Simulation summary

With PBEsol, we obtain for a sheet of BiSb3Te2Se4 a nearest-neighbor distance averaged over all atoms of 2.848 Å, a height difference Δz between the highest and lowest atoms of 7.348 Å, a lattice parameter a of 4.101 Å, a unit-cell parameter b of 7.095 Å, a mean nearest-neighbour (NN) distance of tellurium for a coordination number of 3 of 3.031 Å and a mean nearest-neighbour (NN) distance of selenium for a coordination number of 3 of 2.862 Å.
Calculations on the (1 1 0) Co1 Fe2 Ni1 surface (#123) (slab thickness = 4.1 Å) with PBEsol yield a nearest-neighbor distance averaged over all atoms of 2.346 Å, a slab thickness between the outermost nuclei of 2.169 Å and a shortest interatomic distance of 2.338 Å.
Calculations on the (0001) Cu2 Mn1 surface (#164) (slab thickness = 18.7 Å) with LDA (remark: doubtful) yield a nearest-neighbor distance averaged over all atoms of 2.430 Å, a slab thickness between the outermost nuclei of 16.57 Å and a shortest interatomic distance of 2.430 Å.
Calculations on the (1 1 0) Li1 P1 S3 surface (#12) (slab thickness = 16.9 Å) with PBE yield a nearest-neighbor distance averaged over all atoms of 2.135 Å, a slab thickness between the outermost nuclei of 15.29 Å and a shortest interatomic distance of 1.968 Å.
Calculations on the (0 0 1) rock-salt titanium nitride surface (slab thickness = 10.5 Å) with PBEsol yield a nearest-neighbor distance averaged over all atoms of 2.059 Å, a slab thickness between the outermost nuclei of 8.538 Å and a shortest interatomic distance of 1.992 Å.
With r2SCAN, we obtain for the (1 1 0) Nb1 O4 V1 surface (#109) (slab thickness = 9.4 Å) a nearest-neighbor distance averaged over all atoms of 1.899 Å, a slab thickness between the outermost nuclei of 9.161 Å and a shortest interatomic distance of 1.836 Å.
With PBE, we obtain for the (1 1 0) Fe1 Ru1 surface (#221) (slab thickness = 10.5 Å) a nearest-neighbor distance averaged over all atoms of 2.527 Å, a slab thickness between the outermost nuclei of 8.604 Å and a shortest interatomic distance of 2.468 Å.
Calculations on the (0 1 0) Al1 As3 Ga1 In1 surface (#44) (slab thickness = 6.2 Å) with PBEsol yield a nearest-neighbor distance averaged over all atoms of 2.498 Å, a slab thickness between the outermost nuclei of 4.723 Å and a shortest interatomic distance of 2.453 Å.
Calculations on the (1 0 0) Ni1 Pd1 Si2 surface (#31) (slab thickness = 6.8 Å) with PBE yield a nearest-neighbor distance averaged over all atoms of 2.302 Å, a slab thickness between the outermost nuclei of 5.018 Å and a shortest interatomic distance of 2.227 Å.
Calculations on the (1 0 0) Cs2 F4 I2 Pd1 surface (#12) (slab thickness = 13.3 Å) with PBE yield a nearest-neighbor distance averaged over all atoms of 2.395 Å, a slab thickness between the outermost nuclei of 10.92 Å and a shortest interatomic distance of 1.972 Å.
With PBEsol, we obtain for the (11-20) ordered ZnS0.5Se0.5 surface (#160) (slab thickness = 3.9 Å) a nearest-neighbor distance averaged over all atoms of 2.277 Å, a slab thickness between the outermost nuclei of 2.492 Å and a shortest interatomic distance of 2.240 Å.
With PBEsol, we obtain for the (100) surface of WGeSi (P4/nmm) (9.8 Å film) a nearest-neighbor distance averaged over all atoms of 2.578 Å, a slab thickness between the outermost nuclei of 8.452 Å and a shortest interatomic distance of 2.495 Å.
Calculations on the (11-20) ordered Hf0.5Zr0.5 surface (#187) (slab thickness = 7.9 Å) with PBEsol yield a nearest-neighbor distance averaged over all atoms of 2.997 Å, a slab thickness between the outermost nuclei of 6.090 Å and a shortest interatomic distance of 2.973 Å.
Calculations on the (1 0 0) lanthanum copper oxysulfide surface (#129) (slab thickness = 6.0 Å) with PBE yield a nearest-neighbor distance averaged over all atoms of 2.271 Å, a slab thickness between the outermost nuclei of 4.387 Å and a shortest interatomic distance of 2.225 Å.
With PBEsol, we obtain for the (100) surface of RuO2 (P42/mnm) (8.9 Å film) a nearest-neighbor distance averaged over all atoms of 1.911 Å, a slab thickness between the outermost nuclei of 8.634 Å and a shortest interatomic distance of 1.890 Å.
Calculations on a film, in (10-10) orientation, of molybdenum monocarbide (about 8 Å thick, with arsenic in place of the outermost carbon) with PBEsol yield a nearest-neighbor distance averaged over all atoms of 2.190 Å, a height difference Δz between the highest and lowest atoms of 8.128 Å and a first-neighbor distance from a substitutional site to the film's host atoms of 2.646 Å.
With PBE, we obtain for the (0 1 0) ordered Mg0.5Zn0.5O surface (#12) (slab thickness = 4.6 Å) a nearest-neighbor distance averaged over all atoms of 2.038 Å, a slab thickness between the outermost nuclei of 2.981 Å and a shortest interatomic distance of 1.990 Å.
With PBE+D3(BJ), we obtain for a sheet of β-InSe (P63/mmc) (2 layers) a nearest-neighbor distance averaged over all atoms of 2.663 Å, a height difference Δz between the highest and lowest atoms of 13.77 Å and a mean interlayer spacing ⟨d⟩ of 8.386 Å.
With r2SCAN, we obtain for the (11-20) ordered Mg0.5Cd0.5S0.5Se0.5 surface (#156) (slab thickness = 6.2 Å) a nearest-neighbor distance averaged over all atoms of 2.467 Å, a slab thickness between the outermost nuclei of 4.706 Å and a shortest interatomic distance of 2.374 Å.
With PBEsol, we obtain for a film, in (10-10) orientation, of Ga1 Ti2 (about 8 Å thick, with tin in place of the outermost gallium) a nearest-neighbor distance averaged over all atoms of 2.591 Å, a height difference Δz between the highest and lowest atoms of 7.051 Å and a first-neighbor distance from a substitutional site to the film's host atoms of 2.713 Å.
Calculations on the (1 0 0) ordered Sc0.6Al0.4N surface (#12) (slab thickness = 4.4 Å) with PBEsol yield a nearest-neighbor distance averaged over all atoms of 1.947 Å, a slab thickness between the outermost nuclei of 3.200 Å and a shortest interatomic distance of 1.830 Å.
Calculations on a 2D sheet of S1 Ta1 Te1 (#160) (3-layer) with PBE+D3(BJ) yield a nearest-neighbor distance averaged over all atoms of 2.576 Å, a height difference Δz between the highest and lowest atoms of 16.05 Å and a mean interlayer spacing ⟨d⟩ of 6.333 Å.
Calculations on the (11-20) B1 P1 Ta2 surface (#166) (slab thickness = 5.0 Å) with PBEsol yield a nearest-neighbor distance averaged over all atoms of 2.282 Å, a slab thickness between the outermost nuclei of 3.885 Å and a shortest interatomic distance of 2.142 Å.
With PBEsol, we obtain for the (0 1 0) Al5 Fe2 Ni3 surface (#12) (slab thickness = 5.9 Å) (remark: doubtful) a nearest-neighbor distance averaged over all atoms of 2.429 Å, a slab thickness between the outermost nuclei of 4.220 Å and a shortest interatomic distance of 2.393 Å.